Calculated properties

At the r2SCAN+rVV10 level, the reaction B-N + HBr → B-Br + H-N of one molecule with one B-N bond in sp²-bonded a-BN (post-reaction structure, one 1.44 Å bond selected for a low transition state, 3 N on the attacked B, 3 B on the leaving N, angles to that bond at N of 106° and 112°) (remark: the glass is a bond-switching model; the molecule falls apart with no barrier; the attacked bond doesn't fully break) shows a leaving-group distance d(B–N_lg) at the attacked B of 1.71 angstrom, a separation between the B under attack and the incoming molecule's Br of 2.12 angstrom, an interatomic distance between the reacting molecule's Br and the migrating H of 2.60 angstrom and a N(leaving)–H(transferred) distance of 1.03 angstrom.